BaCuSbTe₃ (#11); MACE-MPA-0 (machine-learned potential); lowest zone-center optical phonon frequency (negative if imaginary) 28.98 cm^-1
TiRuNi₃Al₃ (#38); hybrid DFT (HSE06) (remark: doubtful: it includes the strain energy of another functional's geometry); ΔHf -0.74 eV atom⁻¹
CTe₂ (#136), at 2 GPa; HSE06+D3; theoretical Eg^dir 1.681 eV
Au₂Al₂SeTe₃ (#5); SevenNet-0 (machine-learned potential); ΔHf -0.38 eV atom⁻¹
C₇H₆N₄S (#2), at 1.5 GPa; PET-OMat-S+D3(BJ) (machine-learned potential) (remark: without LO-TO splitting); highest optical phonon frequency at Γ 3087 cm^-1
Cr₂Cu₃Ge (#194); OFR2 (remark: not the ground state); electronic density of states near the Fermi level (within about 0.4 eV) 0.640 states/eV per atom; spin polarization near the Fermi level 30.74 %; largest local magnetic moment (spin contribution) 3.608 Bohr magnetons
γ′-Ni₃Al, ε_biax = +2% in the (001) plane; DFT (LDA); net magnetization 0.11 μB per atom [experiment: unstrained Ni3Al (L12, Pm-3m): saturation moment per atom 0.0575 μB]
Nb₂TaAu₂ (#139); DFT (PBEsol); lowest zone-center optical phonon frequency (negative if imaginary) 99.01 cm^-1